DFT results

We ran GFN1-xTB (tight binding) on neutral hydrogen in an interstitial position in NbWMo2S8 [P1, No. 1] (periodic cell with 24 atoms) and found that its D(E) averaged from about 0.4 eV below to about 0.4 eV above EF is 0.200 states/eV per atom.

When C substituting for As (4-fold site) in RbCd4As3 [R-3m] (8.33% C) is calculated with PBEsol, the D(E) averaged from about 0.4 eV below to about 0.4 eV above EF is 0.139 states/eV per atom.

We ran PBE+D3 on sulfur at the phosphorus position (3-fold site) in InBP2 [R3m, No. 160] (-1% biaxial strain in the (0001) plane (indexed on the ordered cell), 1 in 14) and found that its D(E) averaged from about 0.4 eV below to about 0.4 eV above EF is 0.161 states/eV per atom.

We ran PBE on Sc substituting for Zr (next to 3 C and 3 N) in Zr4CN3 [R-3m] (1 in 16) and found that its D(E) averaged from about 0.4 eV below to about 0.4 eV above EF is 0.268 states/eV per atom.

When Ta2NbN3 [P-6, No. 174] is calculated with PBE, the D(E) averaged from about 0.4 eV below to about 0.4 eV above EF is 0.125 states/eV per atom.

When La2Ni3PdZn3Ge3 [P3m1, No. 156] is calculated with r2SCAN, the D(E) averaged from about 0.4 eV below to about 0.4 eV above EF is 0.489 states/eV per atom.

When vanadium at the niobium position in a sheet of NbWS4 (1 in every 6 substituted) is calculated with PBEsol, the D(E) averaged from about 0.4 eV below to about 0.4 eV above EF is 0.439 states/eV per atom.

When CuPd2PAs [Pmm2, No. 25] is calculated with PBE, the D(E) averaged from about 0.4 eV below to about 0.4 eV above EF is 0.598 states/eV per atom and the E_mix (ref. Cu3PAs and Pd3PAs, both Pmm2) is 7.702 meV/atom.

When ordered Ta0.25Nb0.75C [C2/m, No. 12] is calculated with r2SCAN, the D(E) averaged from about 0.4 eV below to about 0.4 eV above EF is 0.343 states/eV per atom.

We ran PBE on mercury at the indium position (site 1 of 2) in CuIn2Te4 [I-4, No. 82] (1 in every 10 substituted) (remark: doubtful) and found that its D(E) averaged from about 0.4 eV below to about 0.4 eV above EF is 0.478 states/eV per atom.

We ran PBEsol on RuFe2Co3 [P4/mmm, No. 123] and found that its D(E) averaged from about 0.4 eV below to about 0.4 eV above EF is 1.177 states/eV per atom, its DOS spin polarization near EF is -27.52 % and its largest on-site spin moment is 2.645 μ_B.

When Hg substituting for Al in NiAl [R-3m] (1 in 16) is calculated with LDA, the D(E) averaged from about 0.4 eV below to about 0.4 eV above EF is 0.510 states/eV per atom.